First-principles data

Zn substituting for one Ti atom 4.6 Å beneath the Si/Ti-terminated (131) surface of C54 TiSi2, axis convention a < b < c / rev-vdW-DF2 (remark: this method missed its lab check on pure metals) / substitution energy of Zn for Ti relative to bulk Zn and bulk Ti: 3.12 eV